Calculated properties

B1WC gives LiNaSO4 in I-4 a calculated lowest direct band-gap energy E_dir of 7.554 eV.